DFT results

* gaseous As(OMe)3, name: trimethoxyarsine: B2GP-PLYP-D3(BJ)//ωB97X-D3(BJ) (remark: not checked against measurements) IP_vert 9.66 eV, first adiabatic ionization energy 8.91 eV
* gaseous MoF5, name: molybdenum pentafluoride: ωB97M-V//ωB97X-D3(BJ) (remark: not checked against measurements) IP_vert 10.62 eV, first adiabatic ionization energy 10.23 eV, vertical electron affinity 2.66 eV, adiabatic EA 3.35 eV, anion vertical detachment energy 3.94 eV
* gaseous Mo(cod)(CO)4, name: tetracarbonyl(1,5-cyclooctadiene)molybdenum: PBE0-D3(BJ)//ωB97X-D3(BJ) (remark: not checked against measurements) IP_vert 7.30 eV, first adiabatic ionization energy 7.10 eV, adiabatic EA 0.24 eV, anion vertical detachment energy 1.22 eV
* gaseous ZrHF, name: fluorohydridozirconium: ωB97M-V//ωB97X-D3(BJ) (remark: not checked against measurements) IP_vert 7.04 eV, first adiabatic ionization energy 6.94 eV, vertical electron affinity 0.78 eV, adiabatic EA 0.84 eV, anion vertical detachment energy 0.86 eV
* gaseous La(NH2), name: amidolanthanum: PBE0-D3(BJ)//ωB97X-D3(BJ) (remark: not checked against measurements; not a one-electron transition, so may not be a spectrum's first strong band) IP_vert 5.25 eV
* gaseous AsH3, name: arsine: CCSD(T)//ωB97X-D3(BJ) IP_vert 10.41 eV, first adiabatic ionization energy 9.70 eV
* gaseous SbH2Et, name: ethyldihydridoantimony: r2SCAN-D4//ωB97X-D3(BJ) (remark: not checked against measurements) IP_vert 8.86 eV, first adiabatic ionization energy 8.44 eV
* gaseous GeMe(OH), name: hydroxo(methyl)germanium: r2SCAN-D4//ωB97X-D3(BJ) (remark: not checked against measurements) IP_vert 8.60 eV, first adiabatic ionization energy 8.30 eV, vertical electron affinity 0.26 eV, adiabatic EA 0.42 eV, anion vertical detachment energy 0.49 eV
* gaseous Ni(MeCp)F, name: fluoro(methylcyclopentadienyl)nickel: r2SCAN-D4//ωB97X-D3(BJ) (remark: not checked against measurements) IP_vert 8.22 eV, first adiabatic ionization energy 7.94 eV
* gaseous TiF3Cl, name: chlorotrifluorotitanium: r2SCAN-D4//ωB97X-D3(BJ) IP_vert 12.56 eV
* gaseous HSCH2CH2SH, name: 1,2-ethanedithiol: B2GP-PLYP-D3(BJ)//ωB97X-D3(BJ) IP_vert 9.15 eV, first adiabatic ionization energy 8.48 eV
* gaseous SnH2(NMe3), name: dihydrido(trimethylamine)tin: r2SCAN-D4//ωB97X-D3(BJ) (remark: not checked against measurements) IP_vert 7.35 eV, first adiabatic ionization energy 6.92 eV, adiabatic EA with the anion optimized to a complex of weakly interacting fragments 0.44 eV, vertical electron detachment energy of the weakly bound anionic fragment complex 1.50 eV